Simulation summary

At the DFT (PBE) level, orthorhombic MnHfTiO<sub>5</sub> [Cmc2<sub>1</sub>] shows a ΔE<sub>f</sub> of -2.8 eV/atom.

When LiAlSiO4 (eucryptite) is measured, the formation enthalpy is -2123.3 kJ/mol (298.15 K). At the DFT (r2SCAN) level, rhombohedral LiAlSiO<sub>4</sub> [R3] shows a ΔE<sub>f</sub> of -3.0 eV/atom.